DFT results

In4HgSe3 [Pmn21]
functional: PET-OMat-S (machine-learned potential)
V/N: 34.7 Å³/atom

Sc5Ru4Ga [P4/mmm]
functional: PBEsol
V/N: 16.4 Å³/atom

YNpH₄ [P4/mmm, #123]
functional: MACE-MPA-0 (machine-learned potential)
V/N: 12.1 Å³/atom

ordered Ba₀.₅Ca₀.₅AuIn [C2/m, #12]
functional: PBEsol
V/N: 26.5 Å³/atom

ordered Zn₀.₈Hg₀.₂Se₀.₂Te₀.₈ [P1, #1]
functional: PBEsol
V/N: 27.9 Å³/atom

ZrTi₆Sn₃Si [R3m, #160]
functional: r2SCAN
V/N: 18.4 Å³/atom

Ag₂ClF₂ [Fddd, #70]
functional: r2SCAN+D3(BJ)-ATM
V/N: 16.6 Å³/atom

ZnCdGa [P4/nmm]
functional: r2SCAN
V/N: 18.7 Å³/atom